Simulation summary

| formula | symmetry | case | functional | remark | result |
|---|---|---|---|---|---|
| chalcopyrite SnCdP$_{2}$ | - | electrons | r2SCAN with spin–orbit coupling | - | Seebeck coefficient (1e+18 cm⁻³ doping, 300 K) -180 μV/K; Seebeck coefficient (1e+19 cm⁻³ doping, 300 K) -58 μV/K |
| Sc$_{2}$MnNiO$_{6}$ | P2$_{1}$/c | calculated at 300 K | r2SCAN+U | - | frequency at which the normalised accumulated lattice thermal conductivity for 100 nm crystallites reaches 50% 105 cm-1; frequency at which the normalised accumulated lattice thermal conductivity for 100 nm crystallites reaches 90% 321 cm-1 |
| ZrSeS$_{2}$ | P2$_{1}$/m | - | r2SCAN+rVV10 and r2SCAN | - | strongest IR peak position 239 cm-1; IR intensity of the most intense mode 533 km/mol; sum of infrared (IR) band intensities 836 km/mol; frequency of the highest polar LO mode 530 cm-1 |
| AlKF$_{4}$ | P2$_{1}$/m | electrons | HSE06 with spin–orbit coupling | - | Seebeck coefficient (1e+18 cm⁻³ doping, 900 K) -563 μV/K; Seebeck coefficient (1e+19 cm⁻³ doping, 900 K) -366 μV/K; Seebeck coefficient (1e+20 cm⁻³ doping, 900 K) -179 μV/K |
| BeBr2 | Ibam | - | r2SCAN+rVV10 | - | one-dimensional rms displacement of Be atoms at 298 K 0.160 Å; one-dimensional rms displacement of Br atoms at 298 K 0.169 Å |
| MgAs$_{2}$F$_{12}$ | P-1 | - | r2SCAN+rVV10 | - | E$_{hull}$ 0.0 meV atom⁻¹; atomisation energy per atom 3.87 eV atom⁻¹; D$_{calc}$ 3.80 g cm⁻³ |
| PbCuSm | P6$_{3}$mc | holes | r2SCAN with spin–orbit coupling | The undoped crystal's own electrons and holes change the coefficient by 10 μV/K or more up to 10²⁰ per cm³ at 300 K, up to 10²⁰ at 600 K and up to 10²¹ at 900 K, and the second set's often at heavier doping and lower temperature too. Those values, of which some even have their sign reversed, hang on the overlap, and on giving electrons and holes the same relaxation time. r2SCAN can close a real gap. In the DFT code and without spin-orbit coupling, HSE06 gives these bands no gap | Seebeck coefficient (1e+18 cm⁻³ doping, 900 K) -36 μV/K; Seebeck coefficient (1e+19 cm⁻³ doping, 900 K) -35 μV/K; Seebeck coefficient (1e+20 cm⁻³ doping, 900 K) -31 μV/K; Seebeck coefficient (1e+21 cm⁻³ doping, 900 K) 22 μV/K |
| AgNiS$_{2}$O$_{8}$ | P-1 | - | r2SCAN+U | - | c$_{v}$ at 298 K 0.554 J/g·K |
| Ba2ErCu3O6 | P4/mmm | - | r²SCAN | may be too low, without LO-TO splitting | maximum phonon frequency 641 cm-1 |
| irarsite (IrAsS) | P213 | - | r2SCAN with spin–orbit coupling | - | thermoelectric power of the undoped crystal at 900 K 155 μV/K |
| Cs$_{2}$SiSe$_{4}$ | C2/m | - | r2SCAN and r2SCAN+rVV10 | - | frequency of the highest polar LO mode 518 cm-1 |
| HgBeSe2 | Pna21 | - | r²SCAN | - | mercury phonon band centre 62 cm-1; beryllium phonon band centre 439 cm-1; selenium phonon band centre 156 cm-1 |